Simulation summary

r2SCAN run on Mo3GeSi5 (space group No. 107), biaxial ε_∥ = -1%, (110) plane finished: a-axis length = 3.213 Å, c = 23.43 Å, mass density = 6.881 g/cm3, ⟨d_NN⟩ = 2.570 Å, minimum distance from Mo to its nearest neighbors = 2.580 Å, maximum first-shell Mo–neighbour separation r_max = 2.724 Å
SevenNet-0 (machine-learned potential) run on Al2Mo5 (space group No. 166) finished: atomic volume = 15.6 A^3/atom
PET-MAD-S 1.6 (machine-learned potential) run on Au4SrSb4 (space group No. 87) finished: enthalpy of formation = -0.30 eV per atom
PBEsol run on Cd2AuPtLa (space group No. 129) finished: density of states N(E) averaged over approximately E_F ± 0.2 eV = 0.401 states/eV per atom
MACE-MPA-0 (machine-learned potential) run on TiZrPb2O6 (space group No. 25) (remark: doubtful: it relaxed to a cell whose proportions differ from the given one's by over 8%) finished: arithmetic mean of the Voigt and Reuss shear moduli = 24.03 GPa, E_VRH = 64.03 GPa, Voigt-Reuss-Hill Poisson ratio ν_VRH = 0.332, polycrystalline P-wave velocity = 3.614 km/s, v_t (polycrystal) = 1.812 km/s, θ_D from the mean sound velocity = 246.8 K; vs measured: PbZr0.5Ti0.5O3 (alloy): shear modulus = 30 GPa (ceramic, sample possibly porous)
HSE06 run on rock-salt PuSb (remark: doubtful: it includes the strain energy of another functional's geometry) finished: relative energy E_rel (reference: Pm-3m structure) = -149.9 meV per atom
mBEEF run on IrNb (space group No. 123) finished: density of states N(E) averaged over approximately E_F ± 0.2 eV = 0.746 states/eV per atom, mean Fermi speed = 6.572 10⁵ m/s
PBEsol+DMFT run on Pb2RuMnGd (space group No. 119) finished: maximum long-time d-shell magnetic moment in the paramagnetic phase = 3.495 μB, max. d-shell μ_inst = 3.651 μB
r2SCAN run on Nb3P2 (space group No. 127) finished: mass density = 7.322 g/cm3, ⟨d_NN⟩ = 2.574 Å, a-axis length = 6.725 Å, c = 3.416 Å, P-site bond distance averaged over the first neighbor shell = 2.573 Å
LDA+SOC run on ZrHfSe2Te2 (space group No. 164) finished: density of states N(E) averaged over approximately E_F ± 0.4 eV = 0.298 states/eV per atom
r2SCAN run on RuV10 (space group No. 12) finished: atomic volume = 13.2 A^3/atom
PET-OMat-S (machine-learned potential) run on Mo2Ru3Ni3 (space group P-6m2) finished: bulk modulus B = 252 GPa